First-principles data

Formula & System & Method & Remark & log10[uptake rate on W(110) / uptake rate on Si$_{3}$N$_{4}$] at 150 °C & log10[uptake rate on W(110) / uptake rate on Si$_{3}$N$_{4}$] at 250 °C & log10[uptake rate on W(110) / uptake rate on Si$_{3}$N$_{4}$] at 350 °C \\
\hline
pristine W(110) compared with an amorphous Si$_{3}$N$_{4}$ surface carrying 4.3 NH$_{2}$ and 4.3 NH groups per nm² & initial uptake of tetrakis(dimethylamido)hafnium after the inhibitor 1,2,4-triazole (100 Pa; a full layer wherever it stays), precursor partial pressure 10 Pa & transition-state theory on r2SCAN+rVV10 (no better than guessing on published processes) & this method missed its lab check on sticking probabilities; first steps on ideal surfaces, not a film's selectivity; one patch of a glass that a learned potential made; the slab has a lower form; this approach missed its lab check on selectivity; uptake on W(110) may be too high & 0.8 & 2.1 & 1.9 \\